cubic Ba2Sr6Au (Fm-3m) was studied in DFT (r2SCAN), where its degree of spin polarisation at the Fermi energy equals -13 %. hexagonal Ce3Co11B4 (P6/mmm) was studied in DFT (r2SCAN), where its degree of spin polarisation at the Fermi energy equals -43 %.